{"formula": "monoclinic CaAsH", "sg": "#11", "xc": "PBEsol+D3", "remark": "without LO-TO splitting", "top zone-centre optical mode [cm-1]": 1806}
{"formula": "orthorhombic intermetallic HfIrCu", "sg": "#63", "case": "(010) in-plane biaxial strain of +0.8%", "xc": "DFT (r2SCAN)", "remark": "without LO-TO splitting", "top zone-centre optical mode [cm-1]": 223}